At the PBEsol level, CoInSn [P4/nbm, tetragonal] (2 + 2 superlattice) shows an electronic DOS in a window of about ±0.4 eV centered on the Fermi energy of 0.678 states/eV per atom, a shear modulus (VRH average) of 52.45 GPa, an E$_{Hill}$ of 131.6 GPa, a Voigt-Reuss-Hill Poisson ratio ν$_{VRH}$ of 0.254, a longitudinal acoustic velocity (polycrystalline average) of 4.200 km s⁻¹ and a polycrystalline transverse sound velocity of 2.411 km s⁻¹.
According to PBEsol, IrMgTiZn [F-43m, cubic] has an electronic DOS in a window of about ±0.4 eV centered on the Fermi energy of 0.650 states/eV per atom.
According to PBEsol, MoSi2-type Ni$_{2}$Ta has an electronic DOS in a window of about ±0.4 eV centered on the Fermi energy of 0.493 states/eV per atom.
At the LDA level, AlCaPdSi [R3m, rhombohedral] shows an electronic DOS in a window of about ±0.4 eV centered on the Fermi energy of 0.449 states/eV per atom.
According to r2SCAN, L12 Ni3Sn [Pm-3m] has an electronic DOS in a window of about ±0.4 eV centered on the Fermi energy of 0.780 states/eV per atom.
According to LDA, CdS$_{2}$Zn [P4/mmm, tetragonal] (1 + 1 superlattice) has an electronic DOS in a window of about ±0.4 eV centered on the Fermi energy of 0.251 states/eV per atom.
At the rMS-RPBEl level, C$_{2}$TaZr [R-3m, rhombohedral] (1 + 1 superlattice) shows an electronic DOS in a window of about ±0.4 eV centered on the Fermi energy of 0.271 states/eV per atom.
At the HISS level, B$_{3}$C$_{2}$ErGd [Pmmm, orthorhombic] (2 + 2 superlattice) shows an electronic DOS in a window of about ±0.4 eV centered on the Fermi energy of 0.204 states/eV per atom, a spin polarization P close to the Fermi level of 11.13 % and a max. atomic spin moment m$_{s}$ of 6.978 μ_B.
At the r2SCAN level, Cr$_{4}$Ga [I4/m, tetragonal] shows an electronic DOS in a window of about ±0.4 eV centered on the Fermi energy of 0.633 states/eV per atom.
According to BEEF-vdW, Co$_{2}$S$_{2}$SeTe [Pm, monoclinic] (1 + 1 superlattice) (remark: doubtful: the cells may be in different spin or electronic states, so their differences needn't come from the stated change) has an electronic DOS in a window of about ±0.4 eV centered on the Fermi energy of 0.762 states/eV per atom.
At the WC level, AlMg$_{4}$Y$_{6}$Zn [P2/c, monoclinic] (2 + 2 superlattice) shows an electronic DOS in a window of about ±0.4 eV centered on the Fermi energy of 0.943 states/eV per atom.
According to WC, Au$_{2}$BaGa$_{2}$ [P4/nmm, tetragonal] has an electronic DOS in a window of about ±0.4 eV centered on the Fermi energy of 0.544 states/eV per atom.
According to HSE06, purple plague (Al$_{2}$Au) has an electronic DOS in a window of about ±0.4 eV centered on the Fermi energy of 0.258 states/eV per atom.
According to r2SCAN, AuCd$_{2}$In$_{2}$Rh [P4/mmm, tetragonal] (4 + 4 superlattice) has an electronic DOS in a window of about ±0.4 eV centered on the Fermi energy of 0.405 states/eV per atom.
According to PBEsol+SOC, CaIr$_{2}$O$_{6}$Sr [C2/m, monoclinic] (2 + 2 superlattice) has an electronic DOS in a window of about ±0.4 eV centered on the Fermi energy of 0.475 states/eV per atom, a max. atomic spin moment m$_{s}$ of 0.056 μ_B and a largest orbital moment magnitude on any atom of 0.003 μ_B.
At the v2-sregTM level, Ti2Rh [I4/mmm] shows an electronic DOS in a window of about ±0.4 eV centered on the Fermi energy of 0.619 states/eV per atom.